Q: What does DFT-HSE06 give for a PtSbAs(010) slab (space group No. 14) (9.4 Å film) (remark: doubtful: it includes the strain energy of another functional's geometry)?
A: The surface formation energy is 1.1 J m⁻².

Q: What does PET-OMat-S (machine-learned potential) give for a Mn2CoNi(100) slab (space group No. 119) (7.0 Å film)?
A: The surface formation energy is 2.4 J m⁻².

Task: estimate the r2SCAN+SOC result for a Sc2Al3Ge2(100) slab (space group No. 12) (14.4 Å film) (remark: doubtful: it includes the strain energy of another functional's geometry).
Answer: surface formation energy 1.2 J m⁻²

Q: What does DFT-HSE06 give for a La2AlSi(010) slab (space group No. 38) (6.7 Å film) (remark: doubtful: it includes the strain energy of another functional's geometry)?
A: The surface formation energy is 1.2 J m⁻².

Task: estimate the DFT-PBEsol result for the (100) surface of IrSiTe (space group P21/c) (11.5 Å film).
Answer: surface formation energy 1.0 J m⁻²

Task: estimate the DFT-r2SCAN result for a Sc2SbBi(100) slab (space group No. 57) (8.3 Å film).
Answer: surface formation energy 0.9 J m⁻²

Task: estimate the vdW-DF-cx result for a CuInSn(11-20) slab (space group No. 166) (4.5 Å film) (remark: doubtful: it includes the strain energy of another functional's geometry).
Answer: surface formation energy 0.9 J m⁻²

Task: estimate the PET-OMat-S (machine-learned potential) result for a Ge5S2Se2Te(11-20) slab (space group No. 160) (7.8 Å film).
Answer: surface formation energy 0.2 J m⁻²

Task: estimate the DFT (LDA) result for the (110) surface of Y5Bi4Se (space group I4/m) (20.6 Å film) (remark: doubtful: it includes the strain energy of another functional's geometry).
Answer: surface formation energy 1.0 J m⁻²

Task: estimate the DFT (LDA) result for a Ti2ZnGe3(010) slab (space group No. 38) (7.3 Å film) (remark: doubtful: it includes the strain energy of another functional's geometry).
Answer: surface formation energy 2.1 J m⁻²

Q: What does optB88-vdW give for a KAuC2(110) slab (space group No. 123) (12.0 Å film) (remark: doubtful: it includes the strain energy of another functional's geometry)?
A: The surface formation energy is 0.3 J m⁻².

Task: estimate the DFT-PBEsol result for a Ba2PdSe(11-20) slab (space group No. 166) (6.8 Å film).
Answer: surface formation energy 0.7 J m⁻²

Q: What does DFT-r2SCAN give for an AuAlS2(101) slab (space group No. 84) (8.3 Å film)?
A: The surface formation energy is 0.4 J m⁻².

Q: What does DFT-PBEsol give for a TlCrOsO6(11-20) slab (space group No. 149) (5.1 Å film)?
A: The surface formation energy is -0.1 J m⁻².

Task: estimate the optB88-vdW result for a CaCu3(11-20) slab (space group No. 166) (8.2 Å film).
Answer: surface formation energy 1.4 J m⁻²

Task: estimate the DFT-HSE06 result for a TaSnSe2(11-20) slab (space group No. 194) (6.8 Å film) (remark: doubtful: it includes the strain energy of another functional's geometry).
Answer: surface formation energy 0.8 J m⁻²

Q: What does PET-OMat-S (machine-learned potential) give for a LiAuH2(11-20) slab (space group No. 166) (11.0 Å film)?
A: The surface formation energy is 0.3 J m⁻².

Task: estimate the PET-OMat-S (machine-learned potential) result for an InSnSe3(001) slab (space group No. 2) (7.2 Å film).
Answer: surface formation energy 0.1 J m⁻²

Task: estimate the DFT-HSE06 result for the (110) surface of Y5InAl4 (space group P4/mmm) (10.1 Å film) (remark: doubtful: it includes the strain energy of another functional's geometry).
Answer: surface formation energy 1.1 J m⁻²

Task: estimate the DFT-PBEsol result for a CsTl2NbTe4(100) slab (space group No. 121) (16.4 Å film).
Answer: surface formation energy 0.2 J m⁻²

Q: What does DFT (LDA) give for an Y3Ru2Zn(110) slab (space group No. 123) (9.6 Å film) (remark: doubtful: it includes the strain energy of another functional's geometry)?
A: The surface formation energy is 1.6 J m⁻².

Task: estimate the DFT-HSE06 result for a RhBi4(110) slab (space group No. 125) (19.9 Å film) (remark: doubtful: it includes the strain energy of another functional's geometry).
Answer: surface formation energy 0.5 J m⁻²

Q: What does DFT-PBEsol give for an AgCu(001) slab (space group No. 129) (14.0 Å film)?
A: The surface formation energy is 1.1 J m⁻².

Q: What does HISS give for a CaNiSi2(11-20) slab (space group No. 194) (9.6 Å film) (remark: doubtful: it includes the strain energy of another functional's geometry)?
A: The surface formation energy is 1.2 J m⁻².

Q: What does optB88-vdW give for the (100) surface of Ir5Rh4 (space group I4/mmm) (8.1 Å film) (remark: doubtful: it includes the strain energy of another functional's geometry)?
A: The surface formation energy is 2.8 J m⁻².

Q: What does r2SCAN+SOC give for the (100) surface of HfTaNb (space group I4mm) (6.7 Å film) (remark: doubtful: it includes the strain energy of another functional's geometry)?
A: The surface formation energy is 2.3 J m⁻².

Task: estimate the DFT-HSE06 result for the (100) surface of MgAg2GeS4 (space group I-4) (11.3 Å film).
Answer: surface formation energy 0.5 J m⁻²

Q: What does DFT-PBEsol give for an Au6Sn3Bi(010) slab (space group No. 36) (10.8 Å film)?
A: The surface formation energy is 0.6 J m⁻².

Task: estimate the DFT-HSE06 result for a CaSc4Ni5(110) slab (space group No. 123) (9.0 Å film) (remark: doubtful: it includes the strain energy of another functional's geometry).
Answer: surface formation energy 1.2 J m⁻²

Q: What does GAM give for the (10-10) surface of BaCoO2 (space group P3121) (11.5 Å film) (remark: doubtful: it includes the strain energy of another functional's geometry)?
A: The surface formation energy is 0.6 J m⁻².

Task: estimate the DFT (LDA) result for a MnP-type nickel monosilicide(001) slab (space group No. 62) (8.3 Å film) (remark: doubtful: it includes the strain energy of another functional's geometry).
Answer: surface formation energy 2.3 J m⁻²

Task: estimate the DFT-HSE06 result for an Ir2Co3(110) slab (space group No. 139) (7.5 Å film) (remark: doubtful: it includes the strain energy of another functional's geometry).
Answer: surface formation energy 2.6 J m⁻²